First-principles data

According to LAK on r2SCAN geometries, 4H-SiC:Zn (P63mc, 1.56% of Si sites, [Zn] = 7.6×10²⁰ cm⁻³) (periodic array of neutral dopants, site beside 4 C (hexagonal), at the undoped r2SCAN lattice, site symmetry 3m, no spin-orbit coupling) (remark: not checked against measurements; another form is close in energy, and other methods may prefer it; the valence band edge is ill-defined) has an energy shift on doping of the lowest component of the split valence band maximum in the majority-spin channel of -0.236 eV, a spectral wt. (lowest VB-edge sublevel, maj. spin) of 29 %, a doping-induced valence-band-edge shift ΔEv for the second-lowest split component (majority spin) of 0.123 eV and a spectral weight of the next-to-lowest majority-spin level formed by the splitting of the top of the valence band of 68 %.

At the transition-state theory on RPBE//r2SCAN+rVV10 level, the reaction H2(g) + CH3* → H* + CH4(g) (exchange with a surface group; the molecule's H atom bonds to the surface group's C atom, and the rest of the molecule stays on the surface) at a surface In atom at the trench's edge on β2(2×4) InAs (001) slab with an otherwise bare surface (a neighbouring As bears H, 2.96 nm² cell) (remark: not checked against measurements) shows a log₁₀ of the rate of crossing the barrier from the gas, per free site, in s⁻¹, at p = 1 Torr and T = 400 °C of -8.9, a log₁₀ of the rate of crossing the barrier from the gas, per free site, in s⁻¹, at p = 1 Torr and T = 550 °C of -6.8 and a log₁₀ of the rate of crossing the barrier from the gas, per free site, in s⁻¹, at p = 1 Torr and T = 700 °C of -5.3.

According to r2SCAN+rVV10//rev-vdW-DF2, Al(Me-amd)(CH3) adsorbed on Al/Ru-terminated RuAl(110) (Me-amd: N,N'-dimethylacetamidinate) (remark: the same calculation in rev-vdW-DF2 missed its lab check; the slab's lower magnetic state isn't used) has a ΔEf [Al(s), CH4(g), NH3(g), H2(g) reference] of 2.37 eV.

According to HSE06 ΔSCF on r2SCAN geometries, an interstitial rhodium atom in 4H-SiC (4H polytype, charge -1, atom: Si with 4 C at 1.86 to 2.00 Å and 1 Rh at 2.29 Å, 2.3 Å from the defect) (remark: such values missed their lab check; the frozen core may make Si's shifts 10 to 20% too large) has a Si 2p core-level shift relative to the same site in the perfect crystal of -0.46 eV and a Si 2p core-level shift with respect to the site-averaged pristine bulk value of -0.44 eV.

At the r²SCAN level, boron substituting for beryllium in bromellite (BeO) (net spin 1 μB at charge 0 and 0 μB at charge -1) (remark: one charge is never the lowest (negative U); such values missed their lab check) shows a PL FWHM (0 K, hole capture, initial charge -1) of 1.12 eV.

According to PBEsol ΔSCF on r2SCAN+rVV10 geometries, a C atom (in CHO; bonded to H and O, and to O of the surface) of reacted HCOOH (split into OH (on Zn) and CHO (on O and Zn)) on hydroxylated (0001) surface of wurtzite ZnO with 5.6 bridging OH groups per nm² (coverage 0.92 per nm²) (remark: the slab has an unscreened polarization field; the slab's own field lowers the top's lines by roughly 0.2 eV against the substrate's; other products may be lower; less sure, as electrons probably drifted into a level that the hole pulls down) has a C 1s binding energy (referenced to the vacuum level of the adsorbate-free surface, calibrated to one measured line) of 291.76 eV.

According to HISS + transition-state theory with a kT/h prefactor, an O vacancy near the interface of orthorhombic Hf0.5Zr0.5O2(100) on amorphous SiO2 (0.3 Å into the orthorhombic Hf0.5Zr0.5O2 from interface 2, total charge 0, reaction: the O vacancy + H2 → 2 H on its cations) (remark: one path at one site in one model; an end point may not be fully relaxed; not checked against measurements) has a lg(kf/s⁻¹), ZPE-corrected, at 125 °C of 1.3, a lg(kf/s⁻¹), ZPE-corrected, at 400 °C of 6.3, a log10(k_reverse [s⁻¹]) at 125 °C, incl. ZPE of -6.9 and a log10(k_reverse [s⁻¹]) at 400 °C, incl. ZPE of 1.4.

At the harmonic transition-state theory on r2SCAN+rVV10//rev-vdW-DF2 level, the reaction Mo(acac)3* + H* → Mo(acac)2* + Hacac* on Mo(110) precovered with 9.1 H per nm² (1.75 nm² cell, Hacac: acetylacetone (enol), acac: acetylacetonate) (remark: the same calculation in rev-vdW-DF2 missed its lab check on clean surfaces' barriers; the barrier may be too low, as DFT didn't follow the whole path; DFT didn't follow the whole path; may be too fast, as any rise to the separated fragments isn't counted) shows a base-10 logarithm of the per-site forward rate constant in s⁻¹ at 200 °C and unit coverages of -18.9, a base-10 logarithm of the per-site forward rate constant in s⁻¹ at 300 °C and unit coverages of -13.3 and a base-10 logarithm of the per-site forward rate constant in s⁻¹ at 400 °C and unit coverages of -9.3.